vdW-DF-C09 run on CrFe4Rh (space group F-43m) (remark: doubtful) finished: density of electronic states g(E) within roughly 0.4 eV on either side of the Fermi level = 0.963 states/eV per atom, spin polarisation near the Fermi level = 11.47 %, maximum atom-resolved spin moment = 2.008 μ_B
r²SCAN+SOC run on Hf₆ZrC₃N₄ (space group C2/m, #12), neutral N vacancy (next to 3 Hf and 3 Zr), supercell size: 42 atoms finished: density of electronic states g(E) within roughly 0.4 eV on either side of the Fermi level = 0.218 states/eV per atom